DFT results

formula & symmetry & functional & longitudinal speed of sound in a polycrystal [km/s] & transverse speed of sound in a polycrystal [km/s] & elastic Debye temperature [K] \\
\hline
B$_{3}$Al$_{2}$As$_{5}$ & C2, monoclinic & DFT-PBE & 6.607 & 4.023 & 510.5 \\
NiZn$_{4}$ & Im$\bar{3}$m, cubic & PET-OMat-S (machine-learned potential) & 4.319 & 2.398 & 309.2 \\